First-principles data

Task: estimate the r2SCAN+rVV10 result for layered hexagonal GaN alloyed with Yb (25% of the cation sublattice), flat layers imposed (fully relaxed Ga36Yb12N48 supercell, one special quasi-random structure).
Answer: effective coordination number of Ga 3.7, mean bond length of Ga 1.979 Å, effective coordination number of Yb 4.7, mean bond length of Yb 2.217 Å, effective coordination number of N 3.7 and mean bond length of N 2.023 Å

Task: estimate the r2SCAN+rVV10 result for Zn-doped wurtzite GaN with 18.8% cation substitution and compensating N vacancies on 6.25% of N sites (fully relaxed Ga39Zn9N45 supercell, one special quasi-random structure).
Answer: effective coordination number of Ga 3.9, mean bond length of Ga 1.937 Å, effective coordination number of Zn 3.2, mean bond length of Zn 1.965 Å, effective coordination number of N 4.0 and mean bond length of N 1.941 Å